First-principles data

[DFT (r2SCAN)] Ce6 P17 Pd6 in I-43m: interband ε2 (3 eV) = 16, interband ε2 (5 eV) = 9.4
[r²SCAN+rVV10] C15H9BrMnN3O3 in P-1: electrons per atom (filled shells, Mn 3d) = 5.9, band centre from the valence band top (filled shells, Mn 3d) = -1.50 eV, electrons per atom (filled shells, C 2p) = 2.6, band centre from the valence band top (filled shells, C 2p) = -5.40 eV, electrons per atom (filled shells, O 2p) = 4.4, band centre from the valence band top (filled shells, O 2p) = -6.14 eV